Mo3Ti (Fm-3m, cubic) by r2SCAN -> D(E) averaged from about 0.2 eV below to about 0.2 eV above EF 0.782 states/eV per atom, mean carrier speed at the Fermi energy 5.700 10⁵ m/s, orientationally averaged unscreened plasma frequency 7.425 eV, orientation-averaged ρλ product 6.456 10⁻¹⁶ Ω m², ΔE (vs. Immm phase) 31.52 meV per atom
Ca2O2Cl3 (C2/m, monoclinic), under uniaxial strain of -3% in the [100] direction, other dimensions fixed by HSE06 -> D(E) averaged from about 0.2 eV below to about 0.2 eV above EF 0.302 states/eV per atom